{"formula": "Li6NBr3", "sg": "#225", "xc": "HSE06 hybrid DFT", "calculated Eg (direct) [eV]": 3.55}
{"formula": "CoLiP3O9", "sg": "#4", "case": "element: Li", "xc": "r2SCAN+U", "binding energy averaged over all Li atoms in the crystal [eV atom⁻¹]": 5.71, "average potential vs. Li metal for complete Li removal [V]": 5.71, "relative volume increase over the lattice with all lithium extracted [%]": 2.3, "energy above competing phases after complete Li removal [meV per atom]": 64, "average voltage for complete lithium deintercalation [V]": 5.71}
{"formula": "Th3Y2Ba3O12", "sg": "#164", "xc": "r2SCAN meta-GGA", "net magnetization [μ_B/atom]": 0.00}
{"formula": "AgNaO2", "sg": "#15", "xc": "HSE06 hybrid DFT", "calculated bandgap energy [eV]": 1.89}
{"formula": "VScCl2F4", "sg": "#1", "xc": "r2SCAN+U", "shear modulus G [GPa]": 25, "E [GPa]": 59}
{"formula": "V2SiP", "sg": "#31", "xc": "r2SCAN meta-GGA", "formation energy per atom [eV atom⁻¹]": -0.56}
{"formula": "ordered K1.5Na0.5S", "sg": "#132", "xc": "r2SCAN+rVV10", "ρ [g/cc]": 1.85, "cohesive energy (E_coh) [eV atom⁻¹]": 2.92}
{"formula": "Li2Ba2Y3H12", "sg": "I4mm", "xc": "r2SCAN meta-GGA", "calculated bandgap energy [eV]": 0.00}